DFT results

Formula & Space group & System & Functional & Remark & Result \\
\hline
bare (0001) surface of α-Al$_2$O$_3$ & - & surface O atom (bonded to 3 Al, and to Ga of the adsorbate; 0.1 Å below the adsorbate-free surface's top heavy atom; one of 3 alike) beside intact adsorbed GaCl3, θ = 0.73 nm⁻² & r2SCAN ΔSCF on r2SCAN+rVV10 geometries & its lab check passed, but had no case like this & O 1s binding energy (referenced to the vacuum level of the adsorbate-free surface, calibrated to one measured line) 536.35 eV; O 1s relative binding energy (substrate line set to zero) 1.01 eV; initial-state O 1s chemical shift referenced to the substrate signal 0.99 eV; core-hole screening contribution to the O 1s BE shift relative to the substrate signal 0.02 eV \\
MgO & Fm$\bar{3}$m, no. 225 & H–Ti complex (H$_{\mathrm{i}}$–Ti$_{\mathrm{Mg}}$), charge -1, spin 1, about C3v symmetry, nucleus: O with 6 Mg at 2.09 to 2.12 Å, 3.61 Å from the atom with the most spin, mean of 3 alike & r2SCAN on HSE06 geometries & - & ¹⁷O nuclear quadrupole coupling e²Qq/h 0.12 MHz; Voronoi atomic spin population ρ 0.003 electrons \\
wurtzite GaN & - & O–Mn complex (O$_{\mathrm{N}}$–Mn$_{\mathrm{Ga}}$), charge 0, spin 5/2, about Cs symmetry, nucleus: N with 3 Ga at 1.90 to 1.92 Å and 1 Mn at 2.05 Å, 2.05 Å from the atom with the most spin, mean of 3 alike & HSE06 & - & net p-electron spin within the atom's projector augmented-wave sphere 0.016 electrons \\
gas-phase addition MoO$_2$(pentane-2,4-dionato)2 + HI → MoO(pentane-2,4-dionato)2(OH)I & - & acac: acetylacetonate & transition-state theory with Eckart tunneling on r2SCAN-D4//ωB97X-D3(BJ) & not checked against measurements; may be far slower at low pressure & log10 of the bimolecular rate constant in cm³/(molecule·s) at 100 °C (high-pressure limit) -19.4; log10 of the bimolecular rate constant in cm³/(molecule·s) at 200 °C (high-pressure limit) -18.3; log10 of the bimolecular rate constant in cm³/(molecule·s) at 300 °C (high-pressure limit) -17.6; log10 of the bimolecular rate constant in cm³/(molecule·s) at 400 °C (high-pressure limit) -17.1 \\